compound, case, method, remark, result
amorphous-phase SrTiO3, "reaction Ti-O + HCl → Ti-Cl + H-O of one molecule with one Ti-O bond, one typical site, d(Ti–O) = 2.12 Å, ∠Ti–O–X = 97°, 100° and 134° to this bond, attacked Ti coordination 5 O, leaving O coordination 2 Ti + 2 Sr", r2SCAN+rVV10, a learned potential made the glass; other bonds change too; the molecule falls apart with no barrier, ZPVE contribution to the reaction energy ΔEr (w.r.t. the gas-phase reactant and guest-free glass) 0.17 eV
otherwise uncovered (10-10) surface of InN, "reaction Al(CH3)2* + H* → AlCH3* + CH4(g) (elimination from an adsorbed fragment; the group's CH3 leaves with the other site's H) at two bonded surface atoms (In-H and N-Al(CH3)2), in-plane supercell area 1.61 nm²", r2SCAN+rVV10, the initial surface has a lower form; the surface rearranged as it relaxed, "ZPE contribution to the reaction energy, taken to the separated products 0.07 eV"
β-PbF2 (111) surface, "ligand transfer F* + AlCl(CH3)2 → Cl* + AlF(CH3)2, which hands Cl to a top Pb atom (originally bonded to 7 F), 1.35 nm² slab cell", r2SCAN+rVV10, may include a rearrangement of the surface, "zero-point correction to ΔEr, non-interacting reactants to non-interacting products 0.02 eV"
"Si0.5Ge0.5(100)-(2×1), with one Cl on each dimer atom", "etch step (*Si)2SiCl2 + Cl(g) → (*Si)SiCl3 + *Si• (Cl• breaking the Si-Si back bond; once the site has reacted with 1 Cl2), at a site where one Si atom starts bonded to Cl at 2.04, Cl at 2.06, Si at 2.33, Si at 2.34 Å, 1.22 nm² cell", r2SCAN+rVV10, includes the strain of a crowded layer; one random arrangement of the alloy; the path was followed in a higher electronic state; without the halogen atom's spin-orbit coupling, "zero-point vibrational energy correction to the reaction energy, separated reactants to product 0.03 eV"
"Ge(001)-(2×1):H surface, apart from the reacting sites", "reaction B(C2H5)2* → BH(C2H5)* + C2H4(g) (β-hydride elimination; the group's β H atom goes to the B atom that bore the alkyl) at the two atoms of one dimer (Ge-B(C2H5)2 and Ge-H), in-plane supercell area 2.56 nm²", r2SCAN+rVV10, -, "ZPE contribution to the reaction energy, taken to the separated products -0.20 eV"
dimerized Si(100)-(2×1) with one terminal Si-Cl bond per dimer atom, "etch step (*Si)2(*SiCl)SiCl + Cl(g) → Si-Cl-Si, with the radical bridging the two atoms whose bond has parted (Cl• breaking the Si-Si dimer bond; doped with As; As in place of a subsurface Si, two bonds from the site), A_cell = 1.18 nm²", r2SCAN+rVV10, "a state is metallic, and so sensitive to the k-mesh; for very heavy doping, and the dopant's effect is uncertain by about 0.1 eV; without the halogen atom's spin-orbit coupling", change in zero-point energy from the separated reactants to the product 0.04 eV
"amorphous Si2N2O with 1.7 NH2, 3.4 OH and 3.4 NH per nm²", "etch step (*NH)2(*O)SiF + HF(g) + NH3(g) → (*NH)2SiF2 + *OH + NH3(g) (HF breaking the Si-O back bond, with NH3 as the proton's relay), at the Si that starts bonded to F at 1.59, O at 1.64, N at 1.69 and N at 1.71 Å, whose 1.64 Å bond breaks, 1.18 nm² cell", r2SCAN+rVV10, "its edge-sharing tetrahedra may be unusually reactive; one patch of a glass that a learned potential made; one site of one small amorphous model; the surface is metastable, as it has a lower form", ZPVE term in ΔEr (sep. reactants → sep. products) 0.09 eV
m-HfO2(-111) chlorinated to 9.2 Cl per nm², "ligand transfer Cl* + Hacac → acac* + HCl, which hands acac to a top Hf atom (originally bonded to 4 O and 3 Cl), 1.31 nm² slab cell", r2SCAN+rVV10, a far lower form of the product probably exists; includes the strain of a crowded layer, "zero-point correction to ΔEr, non-interacting reactants to non-interacting products -0.10 eV"
wurtzite ZnO(0001) surface bearing 5.6 bridging OH groups per nm², "etch step *Zn + *OH + HF(g) + HF(g) → *Zn-F + HF(g) + H2O(g) (HF turning OH into H2O, with a second HF as the proton's relay), A_cell = 1.08 nm²", r2SCAN+rVV10, the polar slab has an unscreened field, ZPVE term in ΔEr (sep. reactants → sep. products) 0.03 eV
MgF2 (110) surface, "ligand transfer F* + SiBr4 → Br* + SiFBr3, which hands Br to a top Mg atom (originally bonded to 5 F), 1.58 nm² slab cell", r2SCAN+rVV10, the ligand ends on another atom, "zero-point correction to ΔEr, non-interacting reactants to non-interacting products 0.01 eV"
"4H-SiC(0001), with one H on each top Si atom", "etch step (*C)SiF3 + HF(g) → *CH + SiF4(g) (HF breaking the last Si-C back bond; once the site has reacted with 2 HF), 0.98 nm² cell", r2SCAN+rVV10, may include the relief of strain in an etched pit; on the hexagonally stacked one of this polytype's two terraces; other bonds change too, ZPVE term in ΔEr (sep. reactants → sep. products) 0.08 eV
amorphous-phase Al3O3N, "reaction Al-O + HBr → Al-Br + H-O of one molecule with one Al-O bond, attack at Al 5-fold coordinated by O, leaving O 3-fold coordinated by Al at 113° and 124° to the reacting bond, one 1.93 Å bond chosen for low product energy", r2SCAN+rVV10, a learned potential made the glass; other bonds change too; the molecule falls apart with no barrier, ZPVE contribution to the reaction energy ΔEr (w.r.t. the gas-phase reactant and guest-free glass) 0.19 eV
otherwise uncovered (10-10) surface of GaN, "reaction H2O(g) + CH3* → OH* + CH4(g) (exchange with a surface group; the molecule's H atom bonds to the surface group's C atom, and the rest of the molecule stays on the surface) at a surface Ga atom, H adsorbed on a neighbouring N atom, 1.32 nm² slab cell", r2SCAN+rVV10, -, "change in the reaction energy on including ZPE, for separated reactants going to separated products 0.03 eV"
clean zb ZnS(110) slab, "etch step *SH + *SH → *S + H2S(g) (H2S forming from SH and a neighbouring SH; once the site has reacted with 2 HF), 1.22 nm² slab cell", r2SCAN+rVV10, the initial surface has a lower form; the initial surface may have a lower form, ΔE_ZPE for the reaction to the separated products -0.08 eV